Simulation summary

According to GGA-PBE, the (11-20) surface plane of Sn2AuNi [P-3m1] (film thickness 4.2 Å) has a nearest-neighbor distance averaged over all atoms of 2.588 Å, a geometric slab thickness excluding atomic radii of 2.901 Å and a minimum distance between any two atoms of 2.556 Å.
According to GGA-PBE, the (010) surface plane of WCoP [Pnma] (film thickness 5.6 Å) has a nearest-neighbor distance averaged over all atoms of 2.278 Å, a geometric slab thickness excluding atomic radii of 4.205 Å and a minimum distance between any two atoms of 2.189 Å.
At the GGA-PBEsol level, the (100) surface plane of CdV2Sc2Mg [Cmmm] (film thickness 3.8 Å) shows a nearest-neighbor distance averaged over all atoms of 2.484 Å, a geometric slab thickness excluding atomic radii of 2.524 Å and a minimum distance between any two atoms of 1.862 Å.
At the GGA-PBEsol level, the (110) surface of B2 CoFe [Pm-3m] (5.9 Å film) shows a nearest-neighbor distance averaged over all atoms of 2.389 Å, a geometric slab thickness excluding atomic radii of 3.988 Å and a minimum distance between any two atoms of 2.349 Å.
At the GGA-PBEsol level, the (0001) surface plane of α-quartz SiO2 (film thickness 9.1 Å) shows a nearest-neighbor distance averaged over all atoms of 1.593 Å, a geometric slab thickness excluding atomic radii of 8.164 Å and a minimum distance between any two atoms of 1.520 Å.
At the GGA-PBE level, the (001) surface plane of rock-salt RbF (film thickness 11.5 Å) shows a nearest-neighbor distance averaged over all atoms of 2.820 Å, a geometric slab thickness excluding atomic radii of 8.590 Å and a minimum distance between any two atoms of 2.810 Å.
At the GGA-PBE level, the (001) surface plane of fcc Co (film thickness 14.1 Å) shows a nearest-neighbor distance averaged over all atoms of 2.464 Å, a geometric slab thickness excluding atomic radii of 12.22 Å and a minimum distance between any two atoms of 2.440 Å.
At the GGA-PBEsol level, a (0001)-cut slab of Sb (approx. thickness 15 Å, As instead of the outermost Sb) shows a nearest-neighbor distance averaged over all atoms of 2.860 Å, a distance between the outermost atomic planes of 12.21 Å and a minimum distance d_min from a substitution site to any atom in the rest of the slab of 2.799 Å.
According to GGA-PBE, the (100) surface plane of CdBaSbF [P4/nmm] (film thickness 7.0 Å) has a nearest-neighbor distance averaged over all atoms of 2.718 Å and a geometric slab thickness excluding atomic radii of 5.223 Å.
At the GGA-PBE level, the (100) surface plane of AlNiCu [I4mm] (film thickness 4.4 Å) shows a nearest-neighbor distance averaged over all atoms of 2.469 Å, a geometric slab thickness excluding atomic radii of 2.951 Å and a minimum distance between any two atoms of 2.426 Å.
According to PBE+D3(BJ), an ultrathin sheet of SnTiSSe3 [Cm] (N = 3 layers) has a nearest-neighbor distance averaged over all atoms of 2.543 Å, a distance between the outermost atomic planes of 15.18 Å and a mean interlayer distance of 5.986 Å.
According to GGA-PBE, the (100) surface of GeTiO4 [Cmmm] (9.7 Å film) has a nearest-neighbor distance averaged over all atoms of 1.877 Å, a geometric slab thickness excluding atomic radii of 8.878 Å and a minimum distance between any two atoms of 1.828 Å.
According to GGA-PBEsol, the (100) surface plane of Ga3NSb2 [I-4m2] (film thickness 7.8 Å) has a nearest-neighbor distance averaged over all atoms of 2.282 Å, a geometric slab thickness excluding atomic radii of 6.622 Å and a minimum distance between any two atoms of 1.900 Å.
At the GGA-PBEsol level, the (100) surface plane of Ti2LaKO6 [I-42m] (film thickness 5.5 Å) shows a nearest-neighbor distance averaged over all atoms of 1.966 Å, a geometric slab thickness excluding atomic radii of 4.575 Å and a minimum distance between any two atoms of 1.765 Å.
According to GGA-PBEsol, the (11-20) surface plane of MnCoN2 [R3m] (film thickness 8.9 Å) (remark: doubtful) has a nearest-neighbor distance averaged over all atoms of 1.759 Å, a geometric slab thickness excluding atomic radii of 7.638 Å and a minimum distance between any two atoms of 1.681 Å.
According to GGA-PBE, the (100) surface plane of CuSr2O2Br2 [I4/mmm] (film thickness 6.0 Å) has a nearest-neighbor distance averaged over all atoms of 2.507 Å, a geometric slab thickness excluding atomic radii of 4.369 Å and a minimum distance between any two atoms of 1.902 Å.
According to GGA-PBEsol, the (010) surface plane of PdTiSi2 [Pmn21] (film thickness 5.7 Å) has a nearest-neighbor distance averaged over all atoms of 2.474 Å, a geometric slab thickness excluding atomic radii of 4.122 Å and a minimum distance between any two atoms of 2.400 Å.
At the GGA-PBEsol level, the (001) surface plane of FeB-type HfSi (film thickness 13.0 Å) shows a nearest-neighbor distance averaged over all atoms of 2.550 Å, a geometric slab thickness excluding atomic radii of 12.06 Å and a minimum distance between any two atoms of 2.412 Å.
At the GGA-PBEsol level, the (0001) surface plane of C40 VSi2 (film thickness 12.6 Å) shows a nearest-neighbor distance averaged over all atoms of 2.468 Å, a geometric slab thickness excluding atomic radii of 10.65 Å and a minimum distance between any two atoms of 2.421 Å.
According to GGA-PBE, the (001) surface plane of orthorhombic RhGe (film thickness 9.7 Å) has a nearest-neighbor distance averaged over all atoms of 2.468 Å, a geometric slab thickness excluding atomic radii of 8.483 Å and a minimum distance between any two atoms of 2.457 Å.
At the GGA-PBEsol level, the (110) surface of B2 RuTi [Pm-3m] (6.5 Å film) shows a nearest-neighbor distance averaged over all atoms of 2.592 Å, a geometric slab thickness excluding atomic radii of 4.299 Å and a minimum distance between any two atoms of 2.550 Å.
According to GGA-PBEsol, the (100) surface plane of orthorhombic ZnSiN2 [Pna21] (film thickness 5.2 Å) has a nearest-neighbor distance averaged over all atoms of 1.719 Å, a geometric slab thickness excluding atomic radii of 3.653 Å and a minimum distance between any two atoms of 1.654 Å.
According to GGA-PBEsol, the (111) surface plane of simple cubic Ge (film thickness 4.6 Å) has a nearest-neighbor distance averaged over all atoms of 2.549 Å, a geometric slab thickness excluding atomic radii of 2.646 Å and a minimum distance between any two atoms of 2.549 Å.
At the GGA-PBE level, the (010) surface plane of Ta2O5 [Pmmn] (film thickness 6.6 Å) shows a nearest-neighbor distance averaged over all atoms of 1.937 Å, a geometric slab thickness excluding atomic radii of 4.571 Å and a minimum distance between any two atoms of 1.891 Å.